DFT results

| compound | symmetry | system | functional | relative weight of the Wigner coherence term in κ$_{lat}$ at 300 K (BTE with an ML interatomic potential) [%] | τ$_{4ph}$⁻¹/τ$_{tot}$⁻¹ for heat-carrying phonons at T = 300 K (machine-learned potential, Boltzmann equation) [%] | MLIP-BTE mean free path Λ$_{50}$ at 50% thermal conductivity accumulation at 300 K [nm] |
|---|---|---|---|---|---|---|
| orthorhombic Ba$_3$Br$_4$Cl$_2$ | Amm2 | temperature: 300 | Boltzmann equation in PET-MAD, on a structure that the potential relaxed and DFT didn't | 19 | 16 | 8.0 |
| BaAlBO4 | Pccn | temperature: 300 | Boltzmann equation in PET-MAD, on a structure that the potential relaxed and DFT didn't | 14 | 12 | 8.4 |